[r²SCAN] α-Li₄Zn(PO₄)₂: spontaneous polarisation = 0.0 μC/cm²
[r²SCAN] F1 N1 Zn2 in Pna2₁: spontaneous polarisation = 5.1 μC/cm², switching barrier upper bound = 10.0 meV/atom, polar well depth upper bound = 10.0 meV/atom, ideal switching field upper bound = 29.6 MV/cm, non-polar reference's energy above the crystal = 10.0 meV/atom
[r²SCAN] V2O5 in Cc: spontaneous polarisation = 63.5 μC/cm², switching barrier upper bound = 71.8 meV/atom, polar well depth upper bound = 71.8 meV/atom, ideal switching field upper bound = 24.5 MV/cm, non-polar reference's energy above the crystal = 71.8 meV/atom
[r²SCAN] Ga4 In12 Ir2 O15 in Pnn2: spontaneous polarisation = 9.1 μC/cm², switching barrier upper bound = 2.6 meV/atom, polar well depth upper bound = -10.0 meV/atom, ideal switching field upper bound = 4.6 MV/cm, non-polar reference's energy above the crystal = 2.6 meV/atom
[r2SCAN+rVV10] C16H15 in P-1: spontaneous polarisation = 0.0 μC/cm²
[r2SCAN+U] Bi1 Ca2 Mn1 O6 in Cmc2₁: spontaneous polarisation = 16.9 μC/cm², switching barrier upper bound = 68.8 meV/atom
[r2SCAN+U] Ca3MnFe2O8 in P21: spontaneous polarisation = 24.0 μC/cm², switching barrier upper bound = 46.3 meV/atom, polar well depth upper bound = 46.3 meV/atom, ideal switching field upper bound = 42.3 MV/cm, non-polar reference's energy above the crystal = 46.3 meV/atom
[r²SCAN] Cd4ZnO5 in I4: spontaneous polarisation = 8.1 μC/cm², switching barrier upper bound = 0.3 meV/atom, polar well depth upper bound = 0.3 meV/atom, ideal switching field upper bound = 0.9 MV/cm, non-polar reference's energy above the crystal = 0.3 meV/atom
[r2SCAN+U] stillwellite-(Ce) (CeSiBO₅): spontaneous polarisation = 4.4 μC/cm², switching barrier upper bound = 2.7 meV/atom
[r²SCAN] hexagonal Ga₂S₃ in P6₁: spontaneous polarisation = 62.4 μC/cm², switching barrier upper bound = 116 meV/atom, polar well depth upper bound = 28.7 meV/atom, ideal switching field upper bound = 51.8 MV/cm, non-polar reference's energy above the crystal = 28.7 meV/atom
[r2SCAN+U] Co1 In2 O6 Sn1 in R3: spontaneous polarisation = 86.6 μC/cm², switching barrier upper bound = 126 meV/atom
[r²SCAN] Bi1 O6 Y3 in Cmc2₁: spontaneous polarisation = 36.9 μC/cm², switching barrier upper bound = 109 meV/atom, polar well depth upper bound = 109 meV/atom, ideal switching field upper bound = 71.8 MV/cm, non-polar reference's energy above the crystal = 109 meV/atom
[r²SCAN] As3 O9 Sc1 in Cc: spontaneous polarisation = 1.7 μC/cm², switching barrier upper bound = 20.0 meV/atom, polar well depth upper bound = 20.0 meV/atom, ideal switching field upper bound = 194 MV/cm, non-polar reference's energy above the crystal = 20.0 meV/atom
[r²SCAN] Ir1 Mg2 O6 Zn1 in R3: spontaneous polarisation = 82.8 μC/cm², switching barrier upper bound = 92.2 meV/atom, polar well depth upper bound = 56.8 meV/atom, ideal switching field upper bound = 84.4 MV/cm, non-polar reference's energy above the crystal = 56.8 meV/atom
[r²SCAN] In1 La1 O4 Sr1 in Pca2₁: spontaneous polarisation = 3.5 μC/cm², switching barrier upper bound = 46.6 meV/atom, polar well depth upper bound = 46.6 meV/atom, ideal switching field upper bound = 207 MV/cm, non-polar reference's energy above the crystal = 46.6 meV/atom
[r²SCAN] Cd1 Cs1 O4 P1 in P2₁: spontaneous polarisation = 5.5 μC/cm², switching barrier upper bound = 15.5 meV/atom, polar well depth upper bound = 8.4 meV/atom, ideal switching field upper bound = 49.6 MV/cm, non-polar reference's energy above the crystal = 15.5 meV/atom
[r²SCAN] Ca2 O8 Ru3 in C2/m: spontaneous polarisation = 0.0 μC/cm²
[r²SCAN] stibiocolumbite (NbSbO₄): spontaneous polarisation = 36.9 μC/cm², switching barrier upper bound = 2.0 meV/atom, polar well depth upper bound = 2.0 meV/atom, ideal switching field upper bound = 1.0 MV/cm, non-polar reference's energy above the crystal = 2.0 meV/atom [experiment: spontaneous polarisation = 15 μC/cm² (orthorhombic, 293 K)]
[r²SCAN] Ga2 O4 Sr1 in P2₁: spontaneous polarisation = 3.2 μC/cm², switching barrier upper bound = 20.3 meV/atom, polar well depth upper bound = 10.6 meV/atom, ideal switching field upper bound = 194 MV/cm, non-polar reference's energy above the crystal = 10.6 meV/atom
[r²SCAN] Cd1 Mg1 S2 in P3m1: spontaneous polarisation = 53.9 μC/cm², switching barrier upper bound = 71.8 meV/atom, polar well depth upper bound = 71.8 meV/atom, ideal switching field upper bound = 24.1 MV/cm, non-polar reference's energy above the crystal = 71.8 meV/atom
[r²SCAN] La3AlO6 in Cmc21: spontaneous polarisation = 26.8 μC/cm², switching barrier upper bound = 43.3 meV/atom, polar well depth upper bound = 30.9 meV/atom, ideal switching field upper bound = 49.0 MV/cm, non-polar reference's energy above the crystal = 30.9 meV/atom
[r²SCAN] Mo1 O4 Tl2 in C2: spontaneous polarisation = 4.2 μC/cm², switching barrier upper bound = 9.2 meV/atom, polar well depth upper bound = 9.2 meV/atom, non-polar reference's energy above the crystal = 9.2 meV/atom
[r2SCAN+U] Ca2 Cr2 O5 in Ima2: spontaneous polarisation = 31.6 μC/cm², switching barrier upper bound = 65.5 meV/atom, polar well depth upper bound = 65.5 meV/atom, ideal switching field upper bound = 100 MV/cm, non-polar reference's energy above the crystal = 65.5 meV/atom
[r²SCAN] Ba1 O2 Zn1 in Pna2₁: spontaneous polarisation = 4.4 μC/cm², switching barrier upper bound = 20.9 meV/atom, polar well depth upper bound = 20.9 meV/atom, non-polar reference's energy above the crystal = 20.9 meV/atom
[r2SCAN+rVV10] brushite (CaHPO₄·2H₂O): spontaneous polarisation = 25.8 μC/cm², switching barrier upper bound = 66.0 meV/atom, polar well depth upper bound = 31.4 meV/atom, ideal switching field upper bound = 359 MV/cm, non-polar reference's energy above the crystal = 31.4 meV/atom
[r2SCAN+rVV10] Bi4 Mg1 S7 in Cm: spontaneous polarisation = 0.9 μC/cm², switching barrier upper bound = 14.0 meV/atom, polar well depth upper bound = -13.7 meV/atom, non-polar reference's energy above the crystal = -13.7 meV/atom
[r²SCAN] Cu3Mo2O9 in Pnma: spontaneous polarisation = 0.0 μC/cm²
[r2SCAN+rVV10] Cd1 Mg1 S1 Se1 in P3m1: spontaneous polarisation = 52.5 μC/cm², switching barrier upper bound = 75.2 meV/atom, polar well depth upper bound = 75.2 meV/atom, ideal switching field upper bound = 23.9 MV/cm, non-polar reference's energy above the crystal = 75.2 meV/atom
[r2SCAN+U+rVV10] Cl4 Co1 Rb2 in Pnma: spontaneous polarisation = 0.0 μC/cm²
[r²SCAN] O9 P3 Te1 in Cc: spontaneous polarisation = 7.6 μC/cm², switching barrier upper bound = 42.7 meV/atom, polar well depth upper bound = 42.7 meV/atom, ideal switching field upper bound = 176 MV/cm, non-polar reference's energy above the crystal = 42.7 meV/atom
[r²SCAN] Al2 Ba3 Cu2 F16 in P2₁: spontaneous polarisation = 10.7 μC/cm², switching barrier upper bound = 28.3 meV/atom, polar well depth upper bound = 28.3 meV/atom, ideal switching field upper bound = 48.8 MV/cm, non-polar reference's energy above the crystal = 28.3 meV/atom
[r²SCAN] Bi1 Ca1 O3 in P2₁/c: spontaneous polarisation = 0.0 μC/cm²